Calculated properties

compound, space group, system, theory, result
Ir2In3(0001) surface, P-3m1, film thickness 5.5 Å, r2SCAN, mean nearest-neighbour distance 2.756 angstrom; film thickness (nucleus to nucleus) 3.824 angstrom; smallest interatomic separation 2.743 angstrom
IrCuZnGa(100) surface, I-4m2, film thickness 7.6 Å, PBEsol, DOS within ~0.2 eV of EF 0.401 states/eV per atom
Ti2NbMoC4(11-20) surface, R-3m, film thickness 6.1 Å, HISS, work function φ 4.02 eV
Ni2Pd2Cu, Cmcm, -, r2SCAN, DOS within ~0.4 eV of EF 0.996 states/eV per atom; DOS spin polarization near EF -69.79 %; highest spin moment of any atom 0.932 μB; excess enthalpy over a mechanical mixture of I4/mmm Pd4Cu and I4/mmm Ni4Cu 35.46 meV atom⁻¹; polycrystalline Poisson's ratio ν (Hill average) 0.391; polycrystalline longitudinal elastic wave velocity vl 4.861 km/s